First-principles data

r2SCAN predicts that an O atom (bonded to 1 In and 2 Ga; 2.97 Å from the defect) at an O vacancy holding one H (charge +1; as H on metal; the missing O was bonded to 2 Ga and 2 Zn; nearest metals Ga at 1.8 Å, Ga at 1.9 Å, Zn at 2.6 Å, Zn at 3.3 Å and Zn at 3.6 Å) in low-density a-InGaZnO4 (ρ = 5.24 g/cm³) (remark: such values missed their lab check; a learned potential made the glass) has a quadrupole coupling C_Q of ¹⁷O of 5.04 MHz and a field-gradient asymmetry η of 0.42.
r2SCAN gives an O atom (bonded to 1 In and 3 Zn; 3.47 Å from the defect) at interstitial H (charge -1; as a hydroxyl; nearest metals Zn at 2.5 Å, In at 2.6 Å, Ga at 2.6 Å, Zn at 2.6 Å and Zn at 2.7 Å) in amorphous multicomponent oxide with In, Ga and Zn cations in a mole ratio of 2:1:2 (remark: such values missed their lab check; a learned potential made the glass; it may ionize in a larger cell; metals trap two of the electrons, and in HSE06 such forms are almost never as stable as charge +1) a quadrupole coupling C_Q of ¹⁷O of -2.67 MHz and a field-gradient asymmetry η of 0.79.
HSE06 on r2SCAN geometries predicts that an O atom (bonded to 3 In and 1 Zn at 1.96 to 2.27 Å) in amorphous In-Ga-Zn oxide (In:Ga:Zn = 1:1:2) (defect-free, quenched sample 3) (remark: such values missed their lab check; a learned potential made the glass; the sign means little, as η is near 1) has a quadrupole coupling C_Q of ¹⁷O of 1.47 MHz.
LAK on r2SCAN geometries predicts that an O atom (bonded to 1 In, 1 Ga and 1 Zn; 3.04 Å from the defect) at an O vacancy (charge 0; the missing O was bonded to 2 In, 1 Ga and 1 Zn; nearest metals In at 1.5 Å, In at 1.7 Å, Ga at 2.3 Å, Zn at 2.9 Å and Ga at 3.4 Å) in amorphous In-Ga-Zn oxide (In:Ga:Zn = 3:1:2) (remark: such values missed their lab check; a learned potential made the glass; includes a lasting rearrangement of the glass) has a quadrupole coupling C_Q of ¹⁷O of 4.73 MHz.
LAK on r2SCAN geometries predicts that an O atom (bonded to 2 In and 1 Zn at 1.93 to 2.07 Å) in amorphous multicomponent oxide with In, Ga and Zn cations in a mole ratio of 2:1:1 (defect-free, quenched sample 7) (remark: such values missed their lab check; a learned potential made the glass) has a quadrupole coupling C_Q of ¹⁷O of 3.94 MHz.
LAK on r2SCAN geometries predicts that an O atom (bonded to 1 In and 2 Ga; 3.72 Å from the defect) at interstitial H (charge -1; as a hydroxyl; nearest metals Ga at 2.4 Å, In at 2.6 Å, In at 2.6 Å, Ga at 2.8 Å and In at 2.9 Å) in amorphous InGaO_x (In/Ga = 2/1) (remark: such values missed their lab check; a learned potential made the glass; metals trap two of the electrons, and in HSE06 such forms are almost never as stable as charge +1) has a quadrupole coupling C_Q of ¹⁷O of 4.81 MHz.
r2SCAN with semicore states gives an O atom (bonded to 2 In and 2 Zn at 1.90 to 2.19 Å) in amorphous InZnO_x (In/Zn = 1/3) (defect-free, quenched sample 2) (remark: such values missed their lab check; a learned potential made the glass) a quadrupole coupling C_Q of ¹⁷O of 2.52 MHz.
LAK on r2SCAN geometries gives an O atom (bonded to 2 In, 1 Ga and 1 Zn at 1.90 to 2.46 Å) in amorphous multicomponent oxide with In, Ga and Zn cations in a mole ratio of 5:1:6 (defect-free, quenched sample 4) (remark: such values missed their lab check; a learned potential made the glass) a quadrupole coupling C_Q of ¹⁷O of -2.46 MHz.
LAK on r2SCAN geometries predicts that an O atom (bonded to 4 In at 2.16 to 2.37 Å) in amorphous In-Ga-Zn oxide (In:Ga:Zn = 3:1:1) (defect-free, quenched sample 4) (remark: such values missed their lab check; a learned potential made the glass) has a quadrupole coupling C_Q of ¹⁷O of 2.46 MHz.
LAK on r2SCAN geometries predicts that an O atom (bonded to 4 In; 2.54 Å from the defect) at interstitial H (charge -1; as H on metal; nearest metals In at 1.9 Å, In at 1.9 Å, In at 2.7 Å, In at 2.7 Å and In at 3.4 Å) in amorphous In2O3 (remark: such values missed their lab check; a learned potential made the glass; usually not the lowest form at this charge; includes a lasting rearrangement of the glass) has a quadrupole coupling C_Q of ¹⁷O of -2.28 MHz.
r2SCAN predicts that an O atom (bonded to 4 Zn at 1.95 to 2.04 Å) (the higher in coupling of 2 such) in amorphous In-Zn oxide (In:Zn = 1:5) (defect-free, quenched sample 1) (remark: such values missed their lab check; a learned potential made the glass) has a quadrupole coupling C_Q of ¹⁷O of 2.79 MHz and a field-gradient asymmetry η of 0.38.
r2SCAN with semicore states predicts that an O atom (bonded to 2 In and 1 Ga at 1.86 to 2.10 Å) in amorphous multicomponent oxide with In, Ga and Zn cations in a mole ratio of 4:2:3 (defect-free, quenched sample 6) (remark: such values missed their lab check; a learned potential made the glass) has a quadrupole coupling C_Q of ¹⁷O of 4.64 MHz.
HSE06 on r2SCAN geometries predicts that an O atom (bonded to 1 In and 2 Zn; 1.64 Å from the defect) at an O vacancy holding two H (charge +2; as one H on metal and a hydroxyl; the missing O was bonded to 2 In and 2 Zn; nearest metals Zn at 2.0 Å, In at 2.1 Å, In at 2.6 Å, Zn at 3.0 Å and Zn at 3.0 Å) in amorphous In-Zn oxide (In:Zn = 1:2) (remark: such values missed their lab check; a learned potential made the glass; the sign means little, as η is near 1) has a quadrupole coupling C_Q of ¹⁷O of 2.91 MHz.
r2SCAN gives an O atom (bonded to 4 In; 3.75 Å from the defect) at an O vacancy (charge +2; the missing O was bonded to 4 In; nearest metals In at 2.2 Å, In at 2.5 Å, In at 2.6 Å, In at 2.6 Å and In at 3.7 Å) in amorphous In-Ga-Zn oxide (In:Ga:Zn = 10:1:1) (remark: such values missed their lab check; a learned potential made the glass) a quadrupole coupling C_Q of ¹⁷O of -1.60 MHz and a field-gradient asymmetry η of 0.73.
r2SCAN predicts that an O atom (bonded to 2 Ga and 1 Zn; 3.66 Å from the defect) at an O vacancy holding one H (charge +1; as H on metal; the missing O was bonded to 1 In and 2 Ga; nearest metals Ga at 1.9 Å, Ga at 1.9 Å, In at 2.7 Å, Zn at 3.4 Å and In at 3.5 Å) in amorphous multicomponent oxide with In, Ga and Zn cations in a mole ratio of 1:3:2 (remark: such values missed their lab check; a learned potential made the glass) has a quadrupole coupling C_Q of ¹⁷O of 5.53 MHz and a field-gradient asymmetry η of 0.14.
HSE06 on r2SCAN geometries gives an O atom (of a hydroxyl; neighbours Ga at 2.00 Å (which has 4 O), In at 2.05 Å (6 O); H at 0.979 Å; 0.98 Å from the defect) at interstitial H (charge -1; as a hydroxyl; nearest metals Ga at 2.5 Å, In at 2.6 Å, Ga at 2.7 Å, Ga at 3.0 Å and Ga at 3.1 Å) in amorphous InGaO_x (In/Ga = 1/5) (remark: such values missed their lab check; a learned potential made the glass; metals trap two of the electrons, and in HSE06 such forms are almost never as stable as charge +1; the sign means little, as η is near 1) a quadrupole coupling C_Q of ¹⁷O of 6.23 MHz and a field-gradient asymmetry η of 0.97.
r2SCAN gives an O atom (bonded to 1 In and 2 Ga at 1.86 to 2.14 Å) in amorphous InGaO_x (In/Ga = 3/1) (defect-free, quenched sample 2) (remark: such values missed their lab check; a learned potential made the glass) a quadrupole coupling C_Q of ¹⁷O of 6.43 MHz and a field-gradient asymmetry η of 0.49.
r2SCAN predicts that an O atom (bonded to 1 In and 3 Zn; 3.22 Å from the defect) at interstitial H (charge +1; as a hydroxyl; nearest metals Ga at 2.5 Å, Zn at 2.5 Å, Zn at 2.5 Å, Zn at 2.6 Å and Zn at 2.9 Å) in amorphous multicomponent oxide with In, Ga and Zn cations in a mole ratio of 1:1:4 (remark: such values missed their lab check; a learned potential made the glass) has a quadrupole coupling C_Q of ¹⁷O of 2.07 MHz and a field-gradient asymmetry η of 0.88.
HSE06 on r2SCAN geometries gives an O atom (bonded to 1 In and 2 Ga at 1.82 to 2.20 Å) in amorphous InGaO_x (In/Ga = 1/1) (defect-free, quenched sample 2) (remark: such values missed their lab check; a learned potential made the glass) a quadrupole coupling C_Q of ¹⁷O of 4.40 MHz.
LAK on r2SCAN geometries gives an O atom (bonded to 3 Ga at 1.85 to 1.91 Å) in amorphous multicomponent oxide with In, Ga and Zn cations in a mole ratio of 1:2:1 (defect-free, quenched sample 1) (remark: such values missed their lab check; a learned potential made the glass) a quadrupole coupling C_Q of ¹⁷O of 4.12 MHz.
r2SCAN gives an O atom (bonded to 1 In and 2 Ga; 3.24 Å from the defect) at interstitial H (charge -1; as a hydroxyl; nearest metals Ga at 2.6 Å, In at 2.6 Å, Ga at 2.6 Å, In at 2.7 Å and Ga at 3.1 Å) in amorphous multicomponent oxide with In, Ga and Zn cations in a mole ratio of 2:2:1 (remark: such values missed their lab check; a learned potential made the glass; it may ionize in a larger cell; metals trap two of the electrons, and in HSE06 such forms are almost never as stable as charge +1) a quadrupole coupling C_Q of ¹⁷O of 5.57 MHz and a field-gradient asymmetry η of 0.40.
r2SCAN predicts that an O atom (bonded to 4 Ga; to 3 Ga without the defect; 2.28 Å from the defect) at an O vacancy holding two H (charge +2; as one H on metal and a hydroxyl; the missing O was bonded to 3 Ga; nearest metals Ga at 1.8 Å, Ga at 1.9 Å, Ga at 2.2 Å, Ga at 2.8 Å and Ga at 2.9 Å) in a-Ga2O3 (remark: such values missed their lab check; a learned potential made the glass) has a quadrupole coupling C_Q of ¹⁷O of -3.84 MHz and a field-gradient asymmetry η of 0.81.
r2SCAN gives an O atom (bonded to 2 In and 2 Zn; 3.88 Å from the defect) at interstitial H (charge +1; as a hydroxyl; nearest metals Ga at 2.4 Å, Zn at 2.4 Å, Zn at 2.6 Å, Ga at 3.2 Å and Zn at 3.4 Å) in amorphous multicomponent oxide with In, Ga and Zn cations in a mole ratio of 1:3:6 (remark: such values missed their lab check; a learned potential made the glass) a quadrupole coupling C_Q of ¹⁷O of -2.38 MHz and a field-gradient asymmetry η of 0.14.
HSE06 on r2SCAN geometries predicts that an O atom (bonded to 2 In and 1 Ga; 3.07 Å from the defect) at interstitial H (charge +1; as a hydroxyl; nearest metals In at 2.4 Å, Ga at 2.5 Å, Ga at 2.6 Å, Ga at 2.8 Å and Ga at 3.0 Å) in amorphous multicomponent oxide with In, Ga and Zn cations in a mole ratio of 1:4:1 (remark: such values missed their lab check; a learned potential made the glass) has a quadrupole coupling C_Q of ¹⁷O of 5.59 MHz.